First-principles data

With HSE06, we obtain for Zn2NiPt6 (Fmmm) (remark: doubtful: it includes the strain energy of another functional's geometry) a formation energy of -0.36 eV per atom.

With PBEsol, we obtain for CuAu3Hf2 (P4mm) a formation energy of -0.49 eV per atom.

Calculations on Ti4NbGa3 (I4/mmm) with r2SCAN yield a formation energy of -0.46 eV per atom.

Calculations on VMo3Te2Se6 (Pm) with LDA (remark: doubtful: it includes the strain energy of another functional's geometry) yield a formation energy of -0.60 eV per atom.

Calculations on RuFe2Al3 (P4/mmm) with PBEsol yield a formation energy of -0.43 eV per atom.

With vdW-DF, we obtain for Ag7Au2 (P-31m) (remark: doubtful: it includes the strain energy of another functional's geometry) a formation energy of 0.01 eV per atom.

With vdW-DF-cx, we obtain for AgLiTl2IBrCl2 (Pmm2) a formation energy of -1.02 eV per atom.

With PBEsol, we obtain for Pt3PdZr3As4 (Cm) a formation energy of -0.79 eV per atom.